{"formula": "3C-SiC", "sg": "No. 216", "case": "Bi_Si, 1×10²⁰ cm⁻³ of defects in the +1 charge state, neglecting phonon-carrier scattering", "xc": "HSE06 (partly with r2SCAN force constants) + T-matrix and Boltzmann transport", "remark": "the same calculation in r2SCAN missed its lab check on dopants that give free carriers; the defect's scattering is probably a little low; from a small supercell, whose images affect the defect strongly", "average rate of phonon scattering by defects at 2 THz [ns⁻¹]": 5.8, "average rate of phonon scattering by defects at 3 THz [ns⁻¹]": 170, "average rate of phonon scattering by defects at 4 THz [ns⁻¹]": 620, "average rate of phonon scattering by defects at 6 THz [ns⁻¹]": 79, "average rate of phonon scattering by defects at 8 THz [ns⁻¹]": 66, "average rate of phonon scattering by defects at 12 THz [ns⁻¹]": 69}
{"formula": "bixbyite In2O3", "sg": "No. 206", "case": "N_O–Ge_In, charge +1, spin 1/2, on the In site with 6 O at a mean 2.18 Å, about C1 symmetry, nucleus: O with 1 Ge at 1.98 Å and 3 In at 2.26 to 2.29 Å, 2.64 Å from the atom with the most spin", "xc": "PBEsol on HSE06 geometries", "remark": "this charge is never the stable one", "¹⁷O Fermi contact term [MHz]": -13.0, "anisotropic ¹⁷O hyperfine coupling constant b (A∥ = a + 2b) [MHz]": -14.4, "¹⁷O C_Q [MHz]": 3.35, "spin density integrated over the atom's Voronoi cell [electrons]": 0.087}
{"formula": "intermediate in the aqueous cleavage of the Zr-N bond of Zr(OH)3-NH2 (a cluster model of the oxidised surface of a nitride of Zr) by HCl", "case": "3 further explicit waters, etchant at 1 mol/L, its parts already together, a path on which the metal first binds the new group; at this point: with the bond whole and a new group other than water on the metal", "xc": "ωB97M-V/SMD//B3LYP-D4", "Zr–N(leaving group) Wiberg bond index": 0.33, "central Zr atomic charge (IAO) [e]": 1.62, "leaving N atom charge (IAO) [e]": -0.80, "Wiberg bond index of the newly formed Zr–Cl bond": 0.57}
{"formula": "gaseous ReOCl2", "case": "name: dichlorooxorhenium", "xc": "B2GP-PLYP-D3(BJ)//ωB97X-D3(BJ)", "remark": "not checked against measurements; a ground state's spin is unsure", "first adiabatic ionization energy [eV]": 9.10}
{"formula": "cubic diamond (C)", "case": "F_C, 1 × 10²⁰ cm⁻³ defects in the +2 charge state, 1 unpaired electron each, excluding scattering by free carriers", "xc": "r2SCAN + T-matrix and Boltzmann transport", "remark": "this method missed its lab check on dopants that give free carriers; leaves out scattering by the defect's spin or reorientation", "average phonon-defect scattering rate at 4 THz due to force-constant changes only [ns⁻¹]": 0.62, "average phonon-defect scattering rate at 6 THz due to force-constant changes only [ns⁻¹]": 3.6, "average phonon-defect scattering rate at 8 THz due to force-constant changes only [ns⁻¹]": 16, "average phonon-defect scattering rate at 12 THz due to force-constant changes only [ns⁻¹]": 260, "average phonon-defect scattering rate at 16 THz due to force-constant changes only [ns⁻¹]": 130, "average phonon-defect scattering rate at 24 THz due to force-constant changes only [ns⁻¹]": 120}
{"formula": "TaN(001)/a-Al2O3/TaN(001) (+4.8 O/nm²)", "case": "Ta atom (bonded to 1 O at 2.02 Å and 5 N at 2.14 to 2.34 Å; bonded to the added O; 4.3 Å into the electrode from the electrode's outer plane) at interstitial O (3.3 Å into the electrode from the electrode's outer plane) in a stack", "xc": "r2SCAN ΔSCF", "remark": "atoms' shifts narrowly missed their lab check; one small model of the interface; the stack has a lower, rebuilt form; includes a wider rearrangement of the stack", "Ta 4f binding-energy shift from gaseous TaF5 (Fermi-level reference for the solid, vacuum-level reference for the gas) [eV]": -11.80, "Ta 4f core-level shift relative to the mean binding energy inside the defect-free electrode [eV]": -0.06}
{"formula": "Al(CH3)Br adsorbed on the (110) facet of Al3Ti with Al as the terminating layer", "xc": "r2SCAN+rVV10//rev-vdW-DF2", "remark": "the same calculation in rev-vdW-DF2 missed its lab check", "reaction energy to form it from solid aluminum and gaseous HBr, CH4 and H2 [eV]": -1.78}
{"formula": "Ruddlesden-Popper Sr2TiO4 with 1 La for Sr and 1 Na for Sr in 4 formula units", "case": "lowest arrangement found, stress-free, space group Cm", "xc": "HSE06 on r2SCAN+rVV10 geometries", "remark": "not checked against measurements", "computed energy gap [eV]": 3.6}
{"formula": "step in which surface-bound Al(N(CH3)2)3 and TiBr4 react to leave Al(N(CH3)2)3Br and TiBr3 bound to the aluminum-terminated (110) face of gamma-TiAl", "xc": "RPBE//rev-vdW-DF2", "remark": "this method puts whole depositions too far uphill; may include the slab's own magnetism", "reaction energy with each species adsorbed separately [eV]": 0.28}
{"formula": "water-solvated [Sn(NH2OH)(OH)4(H2O)] complex", "case": "octahedral, singlet, ligand bound by 1 amine N, protonated at O on N; ligand, in any protonation state: hydroxylamine", "xc": "B3LYP-D4/C-PCM with 12 explicit outer waters", "⟨r(Sn–N_amine)⟩ [Å]": 2.295, "mean bond length ⟨Sn–OH⟩ [Å]": 2.053, "average Sn–OH₂ bond length [Å]": 2.201, "number of H-bonds donated to outer-shell waters": 7, "no. of H-bonds accepted from outer H₂O": 7}
{"formula": "SiI4 on the bare TiN(100) surface", "case": "molecularly adsorbed at 0.86 per nm²", "xc": "r2SCAN+rVV10", "remark": "partly dissociated, with a bond stretched by over 18%; at best metastable, as a reacted form is lower in r2SCAN+rVV10", "Bader charge on the adsorbate (net, positive for electron loss) [e]": -1.63, "adsorption-induced work function change [eV]": 2.10}
{"formula": "H/Ge(110) (H-capped everywhere but the reacting site)", "case": "gain peak (mostly the Ge-H stretch of GeH bonded to three Ge; the higher in wavenumber of 2 such) in the infrared difference spectrum (after less before, reacting groups only, field normal to the surface, 20 cm-1 line width) of the step H2S(g) → SH* + H* (at two bonded surface atoms (bare Ge and bare Ge)), 1.4 nm² surface cell", "xc": "r2SCAN+rVV10", "remark": "not checked against measurements; this method's intensities are noisy on Si and Ge, and weak ones by twofold or more; the product may have lower forms", "gain in integrated IR intensity per cell, taken as that of one line of matching height [km/mol]": 11}
{"formula": "bilayer of GaSe-type In2SSe (Se-In-In-S from the bottom) on InSe sliding from AbbA BccB to AbbA CaaC stacking", "case": "site letters run upward, cations lowercase and anions uppercase, layers constrained to equal in-plane lattice constants", "xc": "LDA", "remark": "not checked against measurements", "peak interlayer shear stress (out of AbbA CaaC stacking) [MPa]": 342}
{"formula": "the gas-phase dissociative ionization e⁻ + BH2(vinyl) → BH2⁺ + C2H3 + 2 e⁻", "xc": "r2SCAN-D4//ωB97X-D3(BJ)", "remark": "not checked against measurements", "thermodynamic energy threshold E_thr at 0 K [eV]": 13.24}
{"formula": "MoCl2(OH)⁻(g) → MoCl(OH)(g) + Cl⁻(g)", "xc": "ωB97M-V//ωB97X-D3(BJ)", "remark": "not checked against measurements", "ΔE_diss(0 K) [eV]": 2.42}
{"formula": "bare Si0.5Ge0.5(100), with buckled dimers (p(2×2))", "case": "reaction GeCl4 → GeCl3* + Cl*, 1.22 nm² cell", "xc": "r2SCAN+rVV10", "remark": "not checked against measurements; one random arrangement of the alloy", "ΔE_rxn (separated reactants → adsorbed products, surface annealed) [eV]": -3.09}
{"formula": "isolated Rh adatom on Rh(111) with 0.25 ML of Au substituted into the surface layer", "xc": "RPBE", "remark": "not checked against measurements; functionals disagree on its spin; the added element's arrangement is assumed", "lowest hopping diffusion barrier [eV]": 0.663}
{"formula": "Si-Si bond cleavage in Si(OH)3-SiH3 (a cluster model of silicon) by OH⁻ in aqueous solution", "case": "2 added explicit waters, c(etchant) = 1 mol/L, along the associative path", "xc": "PBE0-D3(BJ)/SMD//B3LYP-D4", "remark": "this method missed its lab check", "G_rel of the reactant complex (RC) at 25 °C, with the infinitely separated reactants set to zero [kJ/mol]": -27.8, "ΔG‡(TS1) vs. separated reactants (Si–O formation + H transfer, 25 °C) [kJ/mol]": 25.0, "relative free energy ΔG of the adduct IM1 at 25 °C (separated reactants taken as zero) [kJ/mol]": 8.2, "ΔG_TS2 (Si-Si breaking, T = 25 °C, relative to the free reactants) [kJ/mol]": 8.6, "G(INT2) − G(separated reactants) at 25 °C (bond broken, new group on the center) [kJ/mol]": -28.1, "Gibbs free energy change at 25 °C from the isolated reactants to the third transition state (transfer of hydrogen) [kJ/mol]": -26.5}
{"formula": "exchange reaction Nb(CH3O)5(g) + SiH2Cl2(g) → Nb(CH3O)4Cl(g) + SiH2ClOCH3(g)", "xc": "PW6B95-D3(BJ)//ωB97X-D3(BJ)", "remark": "not checked against measurements; a lower saddle may exist", "TS enthalpy at 298 K relative to separated reactants (singlet pathway, step 2 of 2) [kJ/mol]": -42.7}
{"formula": "non-crystalline In–Ga–Zn oxide with [In]:[Ga]:[Zn] = 1:1:4", "case": "Zn atom (bonded to 4 O; 3.63 Å from the defect) at interstitial H (charge -1; as a hydroxyl; nearest metals Zn at 2.5 Å, Zn at 2.5 Å, Zn at 2.5 Å, Zn at 2.6 Å and Zn at 3.1 Å)", "xc": "HSE06 on r2SCAN geometries", "remark": "such values missed their lab check; a learned potential made the glass; metals trap two of the electrons, and in HSE06 such forms are almost never as stable as charge +1", "⁶⁷Zn C_Q [MHz]": -16.8}
{"formula": "Zn(OAc) + Cl⁻ channel of DEA to gaseous ZnCl(OAc)", "xc": "ωB97M-V//ωB97X-D3(BJ)", "remark": "not checked against measurements", "thermodynamic energy threshold E_thr at 0 K [eV]": 0.88}
{"formula": "gas-phase electron–LaCl2Br collision process yielding the LaClBr⁺ fragment ion, a neutral Cl atom and 2 free electrons", "xc": "r2SCAN-D4//ωB97X-D3(BJ)", "remark": "not checked against measurements", "thermodynamic energy threshold E_thr at 0 K [eV]": 11.21}
{"formula": "AlAs", "sg": "No. 216", "case": "slip by 1/2[1-10] on the (111) plane, on the shuffle plane, electron density n_e = 10×10²⁰ /cm³ (free carriers)", "xc": "r²SCAN", "modulus of the Burgers vector for this slip [Å]": 4.016}
{"formula": "elementary step H2* → 2H* on Mo(110) in the presence of 1.7 (CH3)3CN* per nm²", "case": "supercell area of 1.75 nm²", "xc": "r2SCAN+rVV10//rev-vdW-DF2", "remark": "the same calculation in rev-vdW-DF2 missed its lab check on clean surfaces' barriers", "barrier height from the adsorbed reactant to the transition state [eV]": 0.05, "E_a of the reverse step, with the products adsorbed apart as the reference [eV]": 1.32, "transition-state energy referenced to the vapor-phase reactant [eV]": -0.43}
{"formula": "amorphous In-Zn oxide (In:Zn = 1:5)", "case": "In atom (bonded to 5 O at 2.10 to 2.23 Å), defect-free, quenched sample 2", "xc": "LAK on r2SCAN geometries", "remark": "such values missed their lab check, which had only other elements; a learned potential made the glass", "QCC C_Q for In-115 [MHz]": 166}
{"formula": "HfO2", "sg": "No. 14", "case": "baddeleyite-type, setting with a < b < c and β = 100°", "xc": "r²SCAN", "unit cell dimension a [Å]": 5.109, "lattice parameter b [Å]": 5.180, "lattice parameter c [Å]": 5.281, "interaxial angle β [deg]": 99.51}
{"formula": "a free-standing (111) film of 5 cation layers cut from polar orthorhombic (Pca21) Hf0.5Zr0.5O2", "case": "polar axis c, Hf and Zr in alternate planes, at +1.5% biaxial strain, bare", "xc": "one-shot HSE06 on r2SCAN+rVV10 orbitals and geometries", "remark": "not checked against measurements; the k-mesh can miss a band edge", "ionisation energy of the positively polarised face [eV]": 6.51, "ionisation energy at the polarisation's negative face [eV]": 7.80, "EA of the positively polarized surface [eV]": 2.17, "electron affinity of the negative polar surface [eV]": 3.45, "computed energy gap (counting any surface states) [eV]": 4.3}
{"formula": "bare Ru(0001) surface", "case": "surface Ru atom (bonded to 9 Ru, and to F of the adsorbate; 0.1 Å above the adsorbate-free surface's top heavy atom; one of 7 alike) beside the adsorbed product of the step MoF6 → MoF5* + F*, areal coverage of 0.99 per square nanometer", "xc": "PBEsol ΔSCF on r2SCAN+rVV10 geometries", "remark": "its lab check passed, but had no case like this; the product may have lower forms", "Ru 3d5/2 core-level binding energy (CLBE, Fermi-level reference, aligned to one measured peak) [eV]": 279.80, "XPS chemical shift of Ru 3d5/2 from the substrate component [eV]": -0.19}
{"formula": "the gas-phase reaction WF2Cl4 → WF2Cl3 + Cl", "xc": "a collision-limit estimate on ωB97M-V//PBE0-D3(BJ)", "remark": "not checked against measurements", "upper limit of log10 k∞ (k∞ in s⁻¹) at 200 °C": -5.7, "upper limit of log10 k∞ (k∞ in s⁻¹) at 300 °C": -1.6, "upper limit of log10 k∞ (k∞ in s⁻¹) at 400 °C": 1.2}
{"formula": "β-Si3N4(0001) with 6.0 NH2/nm² and 6.0 NH/nm²", "case": "band of the N-H stretch of weakly hydrogen-bonded NH bonded to two Si (one mode per cell) at the reacting site after the step N-MoF5* + N2H4 → N-MoF4(NHNH2)* + HF (earlier: MoF6 binds at N-H and loses F as HF; one surface proton had also moved), 1.5 nm² surface cell", "xc": "r2SCAN+rVV10", "remark": "such values missed their lab check in r2SCAN+rVV10; the product may have lower forms", "harmonic vibrational frequency [1/cm]": 3452, "harmonic band position after H → D exchange [1/cm]": 2523}
{"formula": "AlCl3 on fluorinated m-ZrO2(001) (7.5 bridging F/nm²)", "case": "molecularly adsorbed at 0.93 per nm²", "xc": "rev-vdW-DF2//r2SCAN+rVV10", "remark": "not checked against measurements; counts from the monomer, though the vapour can be largely dimers", "E_ad (negative values indicate attraction to the surface) [eV]": -1.94}
{"formula": "the fcc Cu(111) / Pnma Ru2Si(010) junction", "case": "listed from the bottom up, matched at 20:3 surface cells, strained by up to 1.8%, each crystal's close-packed rows turned from the last one's by 2°", "xc": "r²SCAN", "remark": "this method missed its lab check; an idealized interface", "W_ad of the Cu/Ru2Si interface with Cu below [J/m2]": 2.86}